First-principles data

(001)-oriented Ca5 Se4 Te1 surface in I4/m, tetragonal, slab thickness = 6.0 Å by HSE06 hybrid DFT → average nearest-neighbor distance ⟨d_NN⟩ 2.941 Å, separation of the film's two opposite outermost atomic planes 3.779 Å, shortest interatomic contact 2.907 Å